LDA gives a sheet of Cd2ZnCl6 (+2.4% biaxial strain in its plane) a lowest zone-centre optic mode frequency (negative when imaginary) of 44.62 cm-1.
PET-OMat-S (machine-learned potential) predicts that a two-dimensional crystal of W4S3O5 (remark: without LO-TO splitting) has a highest Γ-point phonon frequency of 607 cm-1.
As measured, unstrained Se (hexagonal, P3121) has a static permittivity of 8.5 (300 K). PBE+D3(BJ) gives trigonal elemental selenium in P3_221 (+2.4% (0001) biaxial strain, out-of-plane dimension fixed) (remark: doubtful) a static dielectric constant ε0 of 20.6.
HSE06 gives a two-dimensional crystal of ferrous iodide (FeI2) (biaxial strain ε∥ = +0.5%) (remark: not the ground state; doubtful: this k-mesh is coarse for a metal) a work function Φ of 5.25 eV.
LDA gives Bi2SnPb in P3m1 (+1.5% (0001) biaxial strain, out-of-plane dimension fixed) a density of states N(E) averaged over approximately EF ± 0.2 eV of 0.289 states/eV per atom.
PBEsol gives MnCoTi2O6 in R3 (remark: not the ground state) a max. atomic spin moment ms of 3.846 μ_B.
MACE-MPA-0 (machine-learned potential) predicts that NiTiSi4 in P4/mmm has an isotropic shear modulus μ (Hill approximation) of 71.28 GPa, a Hill-averaged Young's modulus of 181.9 GPa, an elastic stiffness c11 of 214.3 GPa, an elastic stiffness c12 of 75.09 GPa, an elastic stiffness c13 of 107.1 GPa and an elastic stiffness c33 of 212.2 GPa.
MACE-MPA-0 (machine-learned potential) gives ZnPb2SSe2 in Cm a heat of formation of -0.52 eV per atom.
PBEsol predicts that Si8C7Ge in Pm ((100) biaxial strain, ε = +1%) has a cell volume per atom of 11.6 Å^3/atom.
WC predicts that spinel Al2HgS4 has a computed lowest direct band-gap energy E_dir of 1.195 eV.
HSE06@PBE predicts that a two-dimensional crystal of PtSnS4 (biaxial strain ε∥ = -1%) has an electron affinity χ of 4.63 eV.
PBEsol gives SnLa2SrO6 in P2_1/c (under an applied pressure of 1.5 GPa) a computed energy band gap of 1.89 eV.